Calculated properties

formula; space group; case; functional; remark; result
α-quartz SiO2; P3221; Ge on Si's site next to P on Si's site, charge +1; r²SCAN; such values missed their lab check; "O 1s XPS binding energy shift from the pristine host (initial-state approximation, one atom 0.6 Å away from the defect center) 2.45 eV; O 1s XPS binding energy shift from the pristine host (initial-state approximation, one atom 2.2 Å away from the defect center) 2.39 eV; O 1s XPS binding energy shift from the pristine host (initial-state approximation, one atom 2.3 Å away from the defect center) 1.23 eV; O 1s XPS binding energy shift from the pristine host (initial-state approximation, one atom 2.6 Å away from the defect center) 2.38 eV; O 1s binding energy shift from the defect-free crystal in the initial-state approximation, for one atom 2.7 Å from the defect centre (lower value of 2 site types at this distance) 1.18 eV; initial-state chemical shift of the oxygen 1s binding energy, referenced to the perfect lattice, for the atom with the higher value of 2 distinct kinds lying 2.7 Å from the centre of the defect 2.36 eV"
amorphous InGaZnO4 bearing 6.9 OH groups per square nanometer; -; Ta atom (bonded to 5 N, and to O of the surface) of intact adsorbed Ta(NMe2)5, 0.86 nm⁻² coverage; PBEsol ΔSCF on r²SCAN+rVV10 geometries; "its lab check passed, but had no case like this; one small patch, and a learned potential made the glass; the surface is metastable, as it has a lower form; its calibration, in a metal, may not carry over; at best metastable, as a reacted form is lower; less sure for a transition metal in a compound"; E_B(Ta 4f7/2) (adsorbate-free surface E_vac = 0, calibrated to one experimental line) 28.95 eV
baddeleyite-type hafnium oxide; -; F_O-Si_Hf associate, defect charge -1, O site with CN = 4, host d(O–Hf) = 2.14–2.25 Å; r²SCAN; "such values missed their lab check, which had only other elements; the frozen core may make Hf's shifts 10 to 20% too large"; "initial-state contribution to the Hf 4f XPS binding-energy shift from the pristine crystal, averaged over 2 atoms 2.9 Å from the defect centre -0.07 eV; Hf 4f XPS binding energy shift from the pristine host (initial-state approximation, one atom 3.1 Å away from the defect center) -0.11 eV; Hf 4f XPS binding energy shift from the pristine host (initial-state approximation, one atom 3.8 Å away from the defect center) -0.39 eV; Hf 4f binding energy shift from the defect-free crystal in the initial-state approximation, for one atom 3.9 Å from the defect centre (lower value of 2 site types at this distance) -0.33 eV; initial-state chemical shift of the hafnium 4f binding energy, referenced to the perfect lattice, for the atom with the higher value of 2 distinct kinds lying 3.9 Å from the centre of the defect -0.13 eV; Hf 4f XPS binding energy shift from the pristine host (initial-state approximation, one atom 4.1 Å away from the defect center) -0.36 eV"